Simulation summary

Task: estimate the PET-OMAD-S (machine-learned potential) result for Ca replacing In in InSiTe₃ in P-31m, trigonal (sublattice concentration 1/6) (remark: doubtful: it includes the strain energy of another functional's geometry).
Answer: substitution energy -2.03 eV

Q: What does PBEsol give for a neutral Al vacancy (9-fold site) in Sc3NiAl5 in P31m (27-atom cell, from the pure elements)?
A: The formation energy is 1.68 eV.

Q: What does HSE06 give for a neutral Sb vacancy (site 2 of 3) in Ba₂Sb₃Sn₂ in P-1, triclinic (28-site supercell)?
A: The density of states within about 0.4 eV of the Fermi level is 0.278 states/eV per atom.

Q: What does mBEEF give for Li replacing Cr in CrFr₂Se₂ in Ibam, orthorhombic (sublattice concentration 1/6) (remark: doubtful: it includes the strain energy of another functional's geometry)?
A: The substitution energy is -1.72 eV.